the bond scission of adsorbed SiH2Cl2 that gives SiHCl2* and H* on nickel (111) was studied in optB88-vdW//rev-vdW-DF2 (remark: the same calculation in rev-vdW-DF2 missed its lab check; it probably has a faster way to split; no saddle, as the path falls straight to the products; a reactant or product has no intact minimum), where its energy of the proposed path's top relative to the gas-phase reactant equals -1.53 eV. the decomposition of surface-bound MoF6 to surface-bound MoF5 and F on Mo(110) already carrying 7.1 F adatoms per nm² (A = 1.12 nm²) was studied in r²SCAN+rVV10//rev-vdW-DF2 (remark: the same calculation in rev-vdW-DF2 missed its lab check on clean surfaces' barriers; the layer rearranges into a higher form than its reference, and a lower one may exist; no saddle, as the path falls straight to the products; further bonds break past the saddle; the top lies below the separated reactants or products), where its energy of the proposed path's top relative to the gas-phase reactant equals -2.97 eV. Within optB88-vdW//rev-vdW-DF2, the bond scission of adsorbed Al(CH3)Cl2 that gives Al(CH3)Cl* and Cl* on ruthenium (0001) (remark: the same calculation in rev-vdW-DF2 missed its lab check; the path may not begin at the reactant's pose; no saddle, as the path falls straight to the products) is found to have an energy of the proposed path's top relative to the gas-phase reactant of -2.25 eV. the reaction SiH4* → SiH3* + H* on Rh(111) precovered with 4.0 Cl per nm² (1.01 nm² cell) was studied in r²SCAN+rVV10//rev-vdW-DF2 (remark: the same calculation in rev-vdW-DF2 missed its lab check on clean surfaces' barriers; any barrier to entering the layer is left out; no saddle was found on the path; the slab's lower magnetic state isn't used; further bonds break past the saddle), where its energy of the proposed path's top relative to the gas-phase reactant equals -0.52 eV.